formula	space group	system	theory	result
Y6C3Te2	C2/m	-	rev-vdW-DF2	volume 23.1 Å³/atom
LaBi2O4I	P4/mmm	temperature: 300, mass of: I, mass: 35.5	Boltzmann equation in r²SCAN+rVV10, with I's mass set to 35.5	mean lattice thermal conductivity at 300 K by the Boltzmann equation in r2SCAN, with one element's mass changed 6.32 W/(m K); lattice thermal conductivity in its best direction at 300 K by the Boltzmann equation in r2SCAN, with one element's mass changed 8.75 W/(m K); lattice thermal conductivity in its worst direction at 300 K by the Boltzmann equation in r2SCAN, with one element's mass changed 1.46 W/(m K); ratio of the best direction's lattice thermal conductivity to the worst's at 300 K by the Boltzmann equation in r2SCAN, with one element's mass changed 5.99; mean lattice thermal conductivity with one isotope of each element at 300 K by the Boltzmann equation in r2SCAN, with one element's mass changed 6.32 W/(m K); mean width of the phonons, as a share of their frequency, at 300 K by the Boltzmann equation in r2SCAN, with one element's mass changed 3.04 %
Sc4HfN5	I4/mmm, No. 139	(110)-oriented surface	r2SCAN	surface energy 1.47 J/m2
Mg3In2S6	R3, No. 146	-	HSE06	theoretical least direct gap 2.69 eV